* Nb0.25Mn0.75B2 (P6/mmm), substitutionally disordered alloy: DFT-r2SCAN formation enthalpy -0.40 eV per atom
* Fe3Ge2 (R-3m), (01-12) surface, ending in Fe over Ge: DFT-r2SCAN half the trace of the surface stress tensor (tensile positive) 0.7 N/m
* α-aluminium oxide, oxygen divacancy (VO–VO): DFT-HSE06 (remark: v_O–v_O(-4) may not be converged; the host may rearrange around v_O–v_O(-4); shallow levels aren't counted) most negative stable charge state -4 e
* Hg3Se2Cl2 (I213), chlorine self-interstitial (Cl_i): DD-RSH-CAM trap level Et − Ev (1+/1-) 2.66 eV, trap depth Ec − Et (1+/1-) 0.88 eV
* Ag2AlBS4 (I-4), magnesium-for-aluminum substitution (MgAl): r²SCAN with HSE06 band edges number of unpaired electrons (q = 0) 1, number of unpaired electrons (q = -1) 0.00
* A15 Mo3Ge (Pm-3n), neutral Ge vacancy, Ge-rich: DFT-r2SCAN E_form 2.98 eV
* Cs2LiScCl6 (R-3m), gadolinium-for-lithium substitution (GdLi): r²SCAN+rVV10 with HSE06 band edges (remark: further charges may be stable; 4f levels left out) trap level Et − Ev (2+/1+) 3.63 eV, trap depth Ec − Et (2+/1+) 1.78 eV, trap level Et − Ev (1+/0) 4.66 eV, trap depth Ec − Et (1+/0) 0.75 eV
* TiVO4 (P21/c), (10-1) surface, ending in 2 O over TiV: r²SCAN+U on-site magnetic moment μ of the outermost V atoms 0.68 μ_B
* bismuth diselenide (C2/m), antimony-for-selenium substitution (SbSe), Wyckoff position 4i (0.39, 0, 0.93): r²SCAN+rVV10 with HSE06 band edges (remark: further charges may be stable) trap level Et − Ev (3+/1-) 0.50 eV, trap depth Ec − Et (3+/1-) 0.53 eV
* scheelite scandium orthovanadate, fluorine-for-oxygen substitution (F_O): DFT-HSE06 (remark: further charges may be stable) trap level Et − Ev (1+/0) 2.18 eV, trap depth Ec − Et (1+/0) 1.79 eV
* CaAgBi (P63mc), interstitial H, in the growth that favours it most: r²SCAN+rVV10 with HSE06 band edges defect formation energy ΔHD,q (q = +1, EF = EV) 1.99 eV, defect formation energy ΔHD,q (q = 0, EF = EV) 1.39 eV, defect formation energy ΔHD,q (q = -1, EF = EV) 1.39 eV
* CdAlBr4 (P-1): DFT-HSE06 theoretical monolayer energy gap 3.71 eV
* ordered AgAlTe1.5Se0.5 (110) (C2), Se-terminated, with Al beneath and, on the other side, Ag-terminated, with Te beneath: r²SCAN+rVV10 averaged surface energy E_surf 0.45 J m-2, average tensile surface stress (τ11 + τ22)/2 0.0 N/m
* ErAu (110) (Pm-3m), ErAu-terminated, with ErAu beneath: DFT-r2SCAN work function φ 3.45 eV
* MoTe2O7 (011) (P21/c), terminated by half a plane of O, with Te beneath, from the bulk band edges: DFT-r2SCAN electron affinity (EA) 4.77 eV
* NH4V(NH3)O(PO4) (P21), (100)-oriented surface, H-terminated, with H and H beneath, from the bulk band edges: r²SCAN+U+rVV10 electron affinity (EA) 2.02 eV